{"formula": "Ruddlesden–Popper Ba3Zr2O7", "xc": "DFT (r2SCAN)", "lattice thermal conductivity along a at 300 K by the Boltzmann equation in r2SCAN [W/(m K)]": 3.71, "lattice thermal conductivity along b at 300 K by the Boltzmann equation in r2SCAN [W/(m K)]": 3.71, "lattice thermal conductivity along c at 300 K by the Boltzmann equation in r2SCAN [W/(m K)]": 1.97, "free path beyond which half of the heat is carried at 300 K by the Boltzmann equation in r2SCAN [nm]": 3.9, "mean lattice thermal conductivity with one isotope of each element at 300 K by the Boltzmann equation in r2SCAN [W/(m K)]": 3.14, "share of the heat-carrying phonons' scattering that is by four-phonon collisions at 300 K by the Boltzmann equation in r2SCAN [%]": 21.0}
{"formula": "NASICON-type CaZr4(PO4)6", "xc": "DFT (r2SCAN)", "lattice thermal conductivity along a at 300 K by the Boltzmann equation in r2SCAN [W/(m K)]": 1.40, "lattice thermal conductivity along b at 300 K by the Boltzmann equation in r2SCAN [W/(m K)]": 1.40, "lattice thermal conductivity along c at 300 K by the Boltzmann equation in r2SCAN [W/(m K)]": 1.08, "free path beyond which half of the heat is carried at 300 K by the Boltzmann equation in r2SCAN [nm]": 3.1, "mean lattice thermal conductivity with one isotope of each element at 300 K by the Boltzmann equation in r2SCAN [W/(m K)]": 1.29, "share of the heat-carrying phonons' scattering that is by four-phonon collisions at 300 K by the Boltzmann equation in r2SCAN [%]": 31.0}
{"formula": "ZnPbP8", "sg": "P21/m", "xc": "DFT (r2SCAN)", "lattice thermal conductivity along a at 300 K by the Boltzmann equation in r2SCAN [W/(m K)]": 2.82, "lattice thermal conductivity along b at 300 K by the Boltzmann equation in r2SCAN [W/(m K)]": 4.05, "lattice thermal conductivity along c at 300 K by the Boltzmann equation in r2SCAN [W/(m K)]": 5.36, "free path beyond which half of the heat is carried at 300 K by the Boltzmann equation in r2SCAN [nm]": 132.9, "mean lattice thermal conductivity with one isotope of each element at 300 K by the Boltzmann equation in r2SCAN [W/(m K)]": 4.25, "share of the heat-carrying phonons' scattering that is by four-phonon collisions at 300 K by the Boltzmann equation in r2SCAN [%]": 6.5}
{"formula": "LiY3MgAs4", "sg": "P2/m", "xc": "r²SCAN+rVV10", "remark": "without scattering by electrons", "lattice thermal conductivity along a at 300 K by the Boltzmann equation in r2SCAN [W/(m K)]": 10.23, "lattice thermal conductivity along b at 300 K by the Boltzmann equation in r2SCAN [W/(m K)]": 11.65, "lattice thermal conductivity along c at 300 K by the Boltzmann equation in r2SCAN [W/(m K)]": 7.56, "mean lattice thermal conductivity with one isotope of each element at 300 K by the Boltzmann equation in r2SCAN [W/(m K)]": 9.86, "lattice thermal conductivity in its best direction at 300 K by the Boltzmann equation in r2SCAN [W/(m K)]": 11.65}
{"formula": "orthorhombic Ca2CdBi2", "sg": "Cmc21", "xc": "r²SCAN+rVV10", "lattice thermal conductivity along a at 300 K by the Boltzmann equation in r2SCAN [W/(m K)]": 0.70, "lattice thermal conductivity along b at 300 K by the Boltzmann equation in r2SCAN [W/(m K)]": 0.52, "lattice thermal conductivity along c at 300 K by the Boltzmann equation in r2SCAN [W/(m K)]": 0.49, "free path beyond which half of the heat is carried at 300 K by the Boltzmann equation in r2SCAN [nm]": 13.3, "mean lattice thermal conductivity with one isotope of each element at 300 K by the Boltzmann equation in r2SCAN [W/(m K)]": 0.57, "share of the heat-carrying phonons' scattering that is by four-phonon collisions at 300 K by the Boltzmann equation in r2SCAN [%]": 26.1}
{"formula": "Sn5O6", "sg": "P21/c", "xc": "r²SCAN+rVV10", "lattice thermal conductivity along a at 300 K by the Boltzmann equation in r2SCAN [W/(m K)]": 1.52, "lattice thermal conductivity along b at 300 K by the Boltzmann equation in r2SCAN [W/(m K)]": 4.82, "lattice thermal conductivity along c at 300 K by the Boltzmann equation in r2SCAN [W/(m K)]": 6.40, "free path beyond which half of the heat is carried at 300 K by the Boltzmann equation in r2SCAN [nm]": 42.4, "mean lattice thermal conductivity with one isotope of each element at 300 K by the Boltzmann equation in r2SCAN [W/(m K)]": 4.31, "share of the heat-carrying phonons' scattering that is by four-phonon collisions at 300 K by the Boltzmann equation in r2SCAN [%]": 8.5}
{"formula": "Lu2O2(O2)", "sg": "C2/m", "xc": "DFT (r2SCAN)", "lattice thermal conductivity along a at 300 K by the Boltzmann equation in r2SCAN [W/(m K)]": 22.47, "lattice thermal conductivity along b at 300 K by the Boltzmann equation in r2SCAN [W/(m K)]": 21.74, "lattice thermal conductivity along c at 300 K by the Boltzmann equation in r2SCAN [W/(m K)]": 18.13, "free path beyond which half of the heat is carried at 300 K by the Boltzmann equation in r2SCAN [nm]": 68.9, "mean lattice thermal conductivity with one isotope of each element at 300 K by the Boltzmann equation in r2SCAN [W/(m K)]": 20.82, "share of the heat-carrying phonons' scattering that is by four-phonon collisions at 300 K by the Boltzmann equation in r2SCAN [%]": 3.0}
{"formula": "ZrSn2O6", "sg": "Pmn21", "xc": "DFT (r2SCAN)", "lattice thermal conductivity along a at 300 K by the Boltzmann equation in r2SCAN [W/(m K)]": 33.76, "lattice thermal conductivity along b at 300 K by the Boltzmann equation in r2SCAN [W/(m K)]": 18.95, "lattice thermal conductivity along c at 300 K by the Boltzmann equation in r2SCAN [W/(m K)]": 21.80, "free path beyond which half of the heat is carried at 300 K by the Boltzmann equation in r2SCAN [nm]": 61.3, "mean lattice thermal conductivity with one isotope of each element at 300 K by the Boltzmann equation in r2SCAN [W/(m K)]": 25.58, "share of the heat-carrying phonons' scattering that is by four-phonon collisions at 300 K by the Boltzmann equation in r2SCAN [%]": 4.0}
{"formula": "monoclinic AgGa2Si2As5", "sg": "Cc", "xc": "DFT (r2SCAN)", "lattice thermal conductivity along a at 300 K by the Boltzmann equation in r2SCAN [W/(m K)]": 7.99, "lattice thermal conductivity along b at 300 K by the Boltzmann equation in r2SCAN [W/(m K)]": 7.29, "lattice thermal conductivity along c at 300 K by the Boltzmann equation in r2SCAN [W/(m K)]": 8.34, "free path beyond which half of the heat is carried at 300 K by the Boltzmann equation in r2SCAN [nm]": 233.7, "mean lattice thermal conductivity with one isotope of each element at 300 K by the Boltzmann equation in r2SCAN [W/(m K)]": 8.13, "share of the heat-carrying phonons' scattering that is by four-phonon collisions at 300 K by the Boltzmann equation in r2SCAN [%]": 9.6}
{"formula": "Cu9Be4AuSi4B2S20", "sg": "I-4", "xc": "DFT (r2SCAN)", "lattice thermal conductivity along a at 300 K by the Boltzmann equation in r2SCAN [W/(m K)]": 1.26, "lattice thermal conductivity along b at 300 K by the Boltzmann equation in r2SCAN [W/(m K)]": 1.26, "lattice thermal conductivity along c at 300 K by the Boltzmann equation in r2SCAN [W/(m K)]": 1.14, "free path beyond which half of the heat is carried at 300 K by the Boltzmann equation in r2SCAN [nm]": 19.9, "mean lattice thermal conductivity with one isotope of each element at 300 K by the Boltzmann equation in r2SCAN [W/(m K)]": 1.23, "share of the heat-carrying phonons' scattering that is by four-phonon collisions at 300 K by the Boltzmann equation in r2SCAN [%]": 7.7}
{"formula": "Cd2Se3S", "sg": "Pc", "xc": "r²SCAN+rVV10", "lattice thermal conductivity along a at 300 K by the Boltzmann equation in r2SCAN [W/(m K)]": 1.58, "lattice thermal conductivity along b at 300 K by the Boltzmann equation in r2SCAN [W/(m K)]": 1.56, "lattice thermal conductivity along c at 300 K by the Boltzmann equation in r2SCAN [W/(m K)]": 1.63, "free path beyond which half of the heat is carried at 300 K by the Boltzmann equation in r2SCAN [nm]": 28.6, "mean lattice thermal conductivity with one isotope of each element at 300 K by the Boltzmann equation in r2SCAN [W/(m K)]": 1.60, "share of the heat-carrying phonons' scattering that is by four-phonon collisions at 300 K by the Boltzmann equation in r2SCAN [%]": 12.1}
{"formula": "monoclinic Cs2K4Pd3C6", "sg": "C2/m", "xc": "DFT (r2SCAN)", "lattice thermal conductivity along a at 300 K by the Boltzmann equation in r2SCAN [W/(m K)]": 0.84, "lattice thermal conductivity along b at 300 K by the Boltzmann equation in r2SCAN [W/(m K)]": 1.05, "lattice thermal conductivity along c at 300 K by the Boltzmann equation in r2SCAN [W/(m K)]": 9.57, "free path beyond which half of the heat is carried at 300 K by the Boltzmann equation in r2SCAN [nm]": 13.7, "mean lattice thermal conductivity with one isotope of each element at 300 K by the Boltzmann equation in r2SCAN [W/(m K)]": 3.99, "share of the heat-carrying phonons' scattering that is by four-phonon collisions at 300 K by the Boltzmann equation in r2SCAN [%]": 14.4}